First-principles data

La4Si3 (space group I-43d), Ca substituting for La, 3.12% Ca / DFT-HSE06 / mean density of states in a window of roughly ±0.4 eV centred on EF: 0.357 states/eV per atom
Ag1 Y5 (space group P4/mmm) / DFT-HSE06 / mean density of states in a window of roughly ±0.4 eV centred on EF: 1.236 states/eV per atom
Sc3SiSe2 (space group Immm), S substituting for Se, 25% S / MVS / mean density of states in a window of roughly ±0.4 eV centred on EF: 0.320 states/eV per atom
Al9 Cu2 Pt4 (space group P3m1) / HSE12s / mean density of states in a window of roughly ±0.4 eV centred on EF: 0.171 states/eV per atom
Mo3 N7 Ta1 W3 (space group Cm), Cr_Mo defect (site 1 of 3), 1-in-9 replacement / DFT-r2SCAN / mean density of states in a window of roughly ±0.4 eV centred on EF: 0.442 states/eV per atom / near-EF spin polarization: 3.62 % / cell spin magnetic moment: 3.13 Bohr magnetons / maximum spin magnetic moment on a single atom: 2.641 Bohr magnetons
Sc5 Si3 (space group P63/mcm), Zr_Sc defect (8-fold site), 1-in-30 replacement / DFT-r2SCAN / mean density of states in a window of roughly ±0.4 eV centred on EF: 0.618 states/eV per atom
Sb2 V1 Zr6 (space group P31m), Si_Sb defect, 1-in-6 replacement / DFT (LDA) / mean density of states in a window of roughly ±0.4 eV centred on EF: 0.910 states/eV per atom
S1 Se7 Ta2 W2 (space group Pm) / rev-vdW-DF2 / mean density of states in a window of roughly ±0.4 eV centred on EF: 0.485 states/eV per atom
Ta3 W5 (space group Im-3m) / DFT-PBEsol / mean density of states in a window of roughly ±0.4 eV centred on EF: 0.528 states/eV per atom
Al (space group P31m), Hg_Al defect (site 1 of 4), 1-in-54 replacement / MVS / mean density of states in a window of roughly ±0.4 eV centred on EF: 0.406 states/eV per atom
Hf1 Nb2 O8 Ti1 (space group Cmm2) / DFT-HSE06 / mean density of states in a window of roughly ±0.4 eV centred on EF: 0.035 states/eV per atom / near-EF spin polarization: 83.53 % / maximum spin magnetic moment on a single atom: 0.775 Bohr magnetons
As1 C1 Ti2 (space group P63/mmc) / LDA (VWN) / mean density of states in a window of roughly ±0.4 eV centred on EF: 0.567 states/eV per atom
Al3 Ca3 Ge2 Zn1 (space group P31m), As_Ge defect, 1-in-6 replacement / OFR2 / mean density of states in a window of roughly ±0.4 eV centred on EF: 0.321 states/eV per atom
Ag1 Ga1 Sn2 (space group P4/mmm) / TM / mean density of states in a window of roughly ±0.4 eV centred on EF: 0.398 states/eV per atom
L12 TaCo3 (space group Pm-3m), Be_Co defect, 4.17% Be doping / HSE03 / mean density of states in a window of roughly ±0.4 eV centred on EF: 0.405 states/eV per atom
Ag3 Hf1 S4 (space group P-43m), V_Hf× defect, periodic cell with 32 atoms / DFT-r2SCAN / mean density of states in a window of roughly ±0.4 eV centred on EF: 0.704 states/eV per atom
Ni5 Ta1 (space group Cmmm), Ti_Ta defect, 1-in-6 replacement / DFT-PBEsol / mean density of states in a window of roughly ±0.4 eV centred on EF: 0.940 states/eV per atom
Bi4 Hf5 (space group I4/m), Bi_i× defect, periodic cell with 27 atoms / DFT-HSE06 / mean density of states in a window of roughly ±0.4 eV centred on EF: 0.607 states/eV per atom
AlB2-type TiB2 / OFR2 / mean density of states in a window of roughly ±0.4 eV centred on EF: 0.142 states/eV per atom
TcF2Cl2 (space group Cmmm), neutral Cl-on-Tc antisite, 30-atom cell / optB88-vdW / mean density of states in a window of roughly ±0.4 eV centred on EF: 0.891 states/eV per atom
Sc2ZnAl3 (space group Pmm2), Li substituting for Zn, 25% Li / MVS / mean density of states in a window of roughly ±0.4 eV centred on EF: 0.468 states/eV per atom
Nb1 Pt2 Ru1 (space group P4/mmm), Cu_Pt defect, 25% Cu doping / DFT-PBEsol / mean density of states in a window of roughly ±0.4 eV centred on EF: 0.444 states/eV per atom
Ba3Au2In7 (space group R-3m) / rVV10 / mean density of states in a window of roughly ±0.4 eV centred on EF: 0.515 states/eV per atom
Mo4 N5 W1 (space group P-6m2), V_Mo× defect (site 1 of 2), periodic cell with 40 atoms / DFT-PBEsol / mean density of states in a window of roughly ±0.4 eV centred on EF: 0.499 states/eV per atom
Al2 Co1 Ta1 (space group P4/mmm), Al_Co× defect, periodic cell with 32 atoms / DFT-r2SCAN / mean density of states in a window of roughly ±0.4 eV centred on EF: 0.350 states/eV per atom / near-EF spin polarization: 7.00 % / cell spin magnetic moment: 3.591 Bohr magnetons / maximum spin magnetic moment on a single atom: 0.864 Bohr magnetons
Ga4 In7 Sr3 (space group P-1), Cd_In defect (5-fold site), 1-in-14 replacement / DFT-PBEsol / mean density of states in a window of roughly ±0.4 eV centred on EF: 0.369 states/eV per atom
Sc2Ge3S3Te3 (space group R3m), Pb substituting for Sc (3-fold site), 1 in 6 / vdW-DF2 / mean density of states in a window of roughly ±0.4 eV centred on EF: 0.183 states/eV per atom
Ga1 Pd2 Rh1 Sc4 (space group R-3m), Cu_Pd defect, 1-in-8 replacement / SOGGA / mean density of states in a window of roughly ±0.4 eV centred on EF: 0.635 states/eV per atom
S8 Zr5 (space group R-3m) / GFN1-xTB (tight binding) (remark: doubtful: it relaxed to a cell whose proportions differ from the given one's by over 8%) / mean density of states in a window of roughly ±0.4 eV centred on EF: 2.400 states/eV per atom
Al6 Ru1 (space group Cmcm), Ge_Ru defect, 1-in-4 replacement / SOGGA11 / mean density of states in a window of roughly ±0.4 eV centred on EF: 0.370 states/eV per atom
Nb14 Sn1 Ta1 (space group P4/mmm) / r²SCAN+SOC / mean density of states in a window of roughly ±0.4 eV centred on EF: 1.095 states/eV per atom
TaS2, As substituting for S in a sheet, 12.5% As / DFT-PBEsol (remark: doubtful: the cells may differ in a second way, such as a distortion that only some of them made, so their differences needn't come from the stated change) / mean density of states in a window of roughly ±0.4 eV centred on EF: 0.670 states/eV per atom